formula	symmetry	system	functional	result
MnCu4S5 (manganese copper sulfide)	I-4	(100) facet, 12.1 Å film	GGA-PBEsol	average nearest-neighbor distance 2.153 Å; slab thickness d between the centres of the outermost atoms 10.87 Å; shortest interatomic distance 2.047 Å
Y5SiTe5	C2/m	-	HSE06 hybrid DFT	near-Fermi-level density of states (DOS, window half-width ≈ 0.4 eV) 0.217 states/eV per atom